DFT results

formula	system	method	remark	result
OBO/Mo(321) adsorption system	-	rev-vdW-DF2	-	closest O(ads)–Mo(surf) contact 2.16 Å; closest B(ads)–Mo(surf) contact 2.26 Å; maximum O–B bond distance in the adsorbate 1.40 Å
acetone adsorbed on bare β-Mo2N(001)	coverage 0.69 per nm², intact	vdW-DF2	the surface is metastable, as it has a lower form	shortest bond length between an O atom of the adsorbate and an Mo atom of the surface 2.19 Å